Compound & Space group & Case & Theory & Remark & Result \\
\hline
gas-phase ion-pair formation e⁻ + GeMe3(NHtBu) → GeMe3⁻ + NHtBu⁺ (rearranged) + e⁻ & - & - & ωB97M-V//ωB97X-D3(BJ) & not checked against measurements & thermochemical threshold energy at 0 K 7.22 eV \\
amorphous SiO$_2$ surface bearing 4.1 OH groups per nm² & - & reaction [C5H12O2Si]H* + RuO4 → [C5H12O2Si]ORuO2(OH)* at a full inhibitor layer of trimethoxy(propyl)silane (bound by Si(nPr)(OMe)3 + H* → SiC5H13O2* + CH4O; 2.8 per nm²), 1.45 nm² cell, gas at 10 Pa & transition-state theory on HSE06-D3(BJ)//r2SCAN+rVV10 & not checked against measurements; an unconfirmed saddle; one patch of a glass that a learned potential made; the slab has a lower form; with estimated vibrations & Arrhenius activation energy of the reaction from the adsorbed state (250 °C) 0.67 eV; log10 of the rate constant of the reaction from the adsorbed state in s⁻¹ (250 °C) 6.2; log10 of the reverse rate constant in s⁻¹ (250 °C) -7.7; log10 of the forward rate per site in s⁻¹, ignoring the reverse reaction (250 °C) -2.3 \\
HF attack on the phosphosilicate glass (PSG) model cluster SiF$_3$-OPO(OH)$_2$ in water with rupture of the Si–O bond & - & 3 further explicit waters, etchant at 1 mol/L, associative path & PBE0-D3(BJ)/SMD//B3LYP-D4 & this method missed its lab check & Gibbs energy of the third intermediate relative to the separated reactants (adduct, 25 °C) -18.3 kJ/mol; Gibbs energy of the fourth transition state relative to the separated reactants (Si-O breaks and H transfer, 25 °C) -24.5 kJ/mol; Gibbs energy of the product complex relative to the separated reactants (25 °C) -34.5 kJ/mol \\
ionizing collision of an electron with a free TeOBr$_2$ molecule producing TeBr$_2$ + O⁺ + 2e & - & - & CCSD(T)//ωB97X-D3(BJ) & not checked against measurements & thermochemical threshold energy at 0 K 17.13 eV \\
amorphous 2:1:1 indium-gallium-zinc oxide & - & O atom (bonded to 3 In; 3.04 Å from the defect) at interstitial H (charge -1; as H on metal; nearest metals In at 1.9 Å, In at 1.9 Å, In at 2.9 Å, Zn at 3.3 Å and Ga at 3.4 Å) & r2SCAN & such values missed their lab check; a learned potential made the glass; usually not the lowest form at this charge & quadrupole coupling C_Q of ¹⁷O 4.11 MHz; field-gradient asymmetry η 0.22 \\
elementary step AlH$_3$* + * → AlH$_2$* + H* on RuAl(100) with Al termination & - & - & harmonic transition-state theory on RPBE//rev-vdW-DF2 & - & log10 of the forward rate constant in s⁻¹ (200 °C) 5.3; log10 of the forward rate constant in s⁻¹ (300 °C) 6.6; log10 of the forward rate constant in s⁻¹ (400 °C) 7.6; log10 of the backward rate constant in s⁻¹ (300 °C, per site at unit coverages) 8.7; log10 of the reaction probability per collision from the gas (300 °C) 0.0 \\
vitreous ZrO$_2$ & - & reaction Zr-O + H2 → Zr-H + H-O of one molecule with one Zr-O bond, at one 2.02 Å bond picked as typical, with the attacked Zr bonded to 7 O, and the leaving O to 3 Zr at angles of 107° and 145° to the bond, in the product & r2SCAN+rVV10 & a learned potential made the glass; other bonds change too; the attacked bond doesn't fully break & Bader charge of the attacked Zr 2.62 e; Bader charge of the leaving O -1.33 e; Bader charge of the molecule's attacking H -0.57 e; Bader charge of the transferred H 0.64 e \\
amorphous Si$_3$N$_4$, surface groups: 4.3 NH$_2$/nm² + 4.3 NH/nm² & - & reaction [C2H3O2]* + HfCp(NMe2)3 → NMe2* + [C2H3O2]Hf(C5H5)(NMe2)2 (HfCp(NMe2)3 = (cyclopentadienyl)tris(dimethylamido)hafnium) at a full inhibitor layer of acetic acid (bound by AcOH + NH2* → C2H3O2* + NH3; 4.3 per nm²), less one molecule per cell,, 1.16 nm² cell & HSE06-D3(BJ)//r2SCAN+rVV10 & not checked against measurements; its edge-sharing tetrahedra may be unusually reactive; one patch of a glass that a learned potential made; the slab has a lower form & reaction energy (from the separated reactants to the adsorbed products) -0.86 eV \\
LaCl3(10-10) & - & reaction La(acac)* + Cl* + Hacac(g) → La(acac)2* + HCl(g) at a top La atom (originally bonded to 8 Cl), 1.96 nm² cell & RPBE//r2SCAN+rVV10 & not checked against measurements & reaction energy of the ligand's uptake 0.41 eV \\
the reaction CH3NH2* → CH3* + NH2* on Si-terminated ZrSi2(021) (axes c < a < b) & - & - & rev-vdW-DF2 & - & C-N distance in the transition state (breaking bond) 2.25 Å; magnitude of the transition state's imaginary frequency (rigid slab) 542 cm-1; net Bader charge on the adsorbate in the transition state -0.51 e; zero-point correction to the forward barrier -0.19 eV \\
amorphous HfO$_2$ surface bearing 6.7 OH groups per nm² & - & reaction O-[C6H11]* + Hf(NMe2)4 → O-Hf(NMe2)3* + [C6H11]NMe2 (Hf(NMe2)4 = tetrakis(dimethylamido)hafnium) at a full inhibitor layer of 3-hexyne (bound by hexyne + H* → C6H11*; 2.5 per nm²), less one molecule per cell,, 1.19 nm² cell & r2SCAN+rVV10 & an unconfirmed saddle; one patch of a glass that a learned potential made & reacting C-N distance at the transition state 1.48 Å; reacting Hf-O distance at the transition state 2.04 Å; reacting C-O distance at the transition state 1.83 Å; reacting Hf-N distance at the transition state 2.41 Å \\
Lu2Ni12P7 & P-6 & r2SCAN structure & r2SCAN+SOC + Boltzmann transport with a constant mean free path & the same calculation in r2SCAN missed its lab check; so anisotropic that a polycrystal's value can lie far from the mean & apparent carrier density from the size of the mean Hall coefficient at 295 K 1.67 ×10²² cm⁻³; Hall mobility at 295 K per nm of mean free path 1.31 cm²/(V s) \\
the reaction Mo(CO)2(NO)* → Mo(CO)2* + NO* on Mo(110) & - & - & rev-vdW-DF2 & this method puts whole depositions too far uphill & reaction energy (each species adsorbed separately) 0.04 eV \\
oxidation by aqueous HOCl of the Si–Si bond in silicon modeled as a Si(SiH$_3$)F$_2$–SiH$_3$ cluster & - & 3 further explicit waters, etchant at 1 mol/L, multistep oxidation & ωB97M-V/SMD//B3LYP-D4 & this method missed its lab check; in ωB97M-V/SMD it lies below a neighboring minimum, so is no barrier from that side & Gibbs energy of the first transition state relative to the separated reactants (Si-O forms and H transfer, 25 °C) 28.3 kJ/mol \\
pristine Ir(111) & - & F atom (bonded to C; one of 3 alike) of intact adsorbed CF3, coverage 0.98 per nm² & r2SCAN+rVV10 & - & bond length F-C 1.36 Å; height above the adsorbate-free surface's top heavy atom 2.7 Å \\
unsupported (001) nanosheet comprising 8 cationic layers of orthorhombic Pca21-Hf$_{0.5}$Zr$_{0.5}$O$_2$ & - & polar axis c, Hf and Zr in alternate planes, in-plane lattice relaxed, with areas as cut, bare, faces named by its polarization as cut & r2SCAN+rVV10 & not checked against measurements; the film left that phase as it relaxed, and what it became depends on the search & spacing between cation layers 1 and 2 (counted from the polarization's positive face) 2.433 Å; spacing between cation layers 2 and 3 (counted from the polarization's positive face) 2.850 Å; spacing between cation layers 3 and 4 (counted from the polarization's positive face) 2.416 Å; spacing between cation layers 4 and 5 (counted from the polarization's positive face) 2.840 Å; spacing between cation layers 5 and 6 (counted from the polarization's positive face) 2.415 Å; spacing between cation layers 6 and 7 (counted from the polarization's positive face) 2.850 Å \\